Calculations on a substitutional Ge atom next to a C interstitial (Ge_C–C_i) in C [Fd-3m, no. 227] (charge -1, spin 1/2, about Cs symmetry, nucleus: C with 3 C at 1.40 to 1.44 Å and 1 Ge at 1.81 Å, 1.4 Å from the atom with the most spin) with DD-PBE0 on HSE06 geometries yield a ¹³C isotropic hyperfine parameter a_iso of -26.0 MHz, a dipolar ¹³C hyperfine coupling constant T (A∥ = a_iso + 2T) of -1.46 MHz and a net unpaired spin inside the atomic Voronoi polyhedron of 0.001 electrons. With HSE06 hybrid DFT, we obtain for Be on Si's site next to interstitial H in 4H-SiC [P63mc] (4H polytype, charge 0, spin 1/2, on the quasi-cubic site of Si, about C1 symmetry, nucleus: C with 4 Si at 1.89 to 1.92 Å, 3.03 Å from the atom with the most spin) a ¹³C isotropic hyperfine parameter a_iso of 7.28 MHz, a dipolar ¹³C hyperfine coupling constant T (A∥ = a_iso + 2T) of 8.46 MHz, a net unpaired spin inside the atomic Voronoi polyhedron of 0.075 electrons, a s contribution to the site's PAW-sphere spin magnetisation of 0.003 electrons and an integrated p spin density inside the atomic PAW sphere of 0.047 electrons.